First-principles data

At the GGA-PBE level, MnNNi3 in Pm-3m, cubic shows a net spin moment of 1.05 Bohr magnetons per atom.